Calculated properties

formula, space group, theory, remark, energy of mixing from RhCoNiAl3 and RhCoPtAl3 in the Immm structure [meV/atom]
Rh2Co2NiPtAl6, "Imm2, #44", r²SCAN, doubtful: it includes the strain energy of another functional's geometry, -10.74